Calculated properties

HSE12s predicts that Li2CaOS (space group P4/mmm) has a calculated electronic band gap of 4.23 eV.
r²SCAN+D3(BJ) gives monoclinic W2MoS6 (space group Cm) a mean atomic volume of 17.9 Å3/atom.
MS-B86bl predicts that tetragonal MgTaSb (space group P4/nmm) (on the lattice of MgHfSb) has a D(E) averaged from about 0.2 eV below to about 0.2 eV above EF of 0.776 states/eV per atom.
SCAN predicts that tetragonal TaRhIr2 (space group P4/mmm) (on the lattice of TaRhNi2) has a D(E) averaged from about 0.2 eV below to about 0.2 eV above EF of 0.304 states/eV per atom and an avg. Fermi velocity vF of 7.327 10⁵ m/s.
HISS predicts that rhombohedral La2PtSe (space group R-3m) (remark: without LO-TO splitting) has a highest-frequency Γ mode without LO–TO splitting of 148 1/cm.
PBEsol gives tetragonal TiGeO4 (space group I-4m2) (+1.2% biaxial strain in the (001) plane) a mean atomic volume of 11.2 Å3/atom.
MS-B86bl gives rhombohedral Ga4AlN4As (space group R3m) a D(E) averaged from about 0.2 eV below to about 0.2 eV above EF of 0.129 states/eV per atom.
PBEsol gives orthorhombic Ca2Rh2Mg (space group Immm) an elastic-constant Debye temperature TD of 296.1 K.
PBEsol gives tetragonal SrB2C2 (space group I4/mcm) a G_Hill of 96.81 GPa, a Young's modulus E in the Hill approximation of 234.2 GPa, a C11 of 384.4 GPa, a C12 of 196.1 GPa, a C13 of 25.39 GPa and a C33 of 153.3 GPa.
r2SCAN predicts that orthorhombic titanium trialuminide (TiAl3) (space group Pmmm) has a ρ(300 K) of 19.6 μΩ-cm. As measured, TiAl3 (phase not stated) has a resistivity of 16.5 μΩ cm (fused sample).
N12 predicts that trigonal HfSn2O6 (space group P-31m) has a static εr of 17.0.
r2SCAN predicts that trigonal Ga2NAs (space group P3m1) (+1.5% biaxial strain in the (11-20) plane, other dimensions held) has a strain-induced change in total energy of 5.136 meV/atom and an average in-plane stress (tensile positive) of 3.343 GPa.